First-principles data

HSE06 gives Mn on Ga's site next to O on N's site in wurtzite GaN [P63mc] (charge +1, spin 2, about Cs symmetry, nucleus: N with 1 Mn at 1.93 Å and 3 Ga at 1.97 to 1.98 Å, 1.93 Å from the atom with the most spin) a ¹⁴N HFC principal value A_ii (lowest in magnitude) of -1.56 MHz, a ¹⁴N principal hyperfine coupling constant (middle by magnitude) of -1.69 MHz, a largest-magnitude principal value of the ¹⁴N hyperfine tensor of -6.73 MHz and a core-polarization contribution to the ¹⁴N isotropic hyperfine coupling constant of 1.35 MHz.